Computed values

chalcopyrite As2MgSn (#122) was studied in PW91, where its electron effective mass equals 0.04 m0.

Ge2O8SiSn (#44) was studied in vdW-DF-C09, where its electron effective mass equals 0.25 m0.

BaHf3O9Sr2 (#164) was studied in GGA-PBEsol, where its electron effective mass equals 0.46 m0.

SiO2 (P6222) (+1.5% uniaxial strain along [1-100]) was studied in r²SCAN, where its electron effective mass equals 0.52 m0. When SiO2 (amorphous) is measured, the electron mass is 0.5 m_e (film, tunnelling effective mass, thermally grown thin oxide, Fowler-Nordheim tunnelling).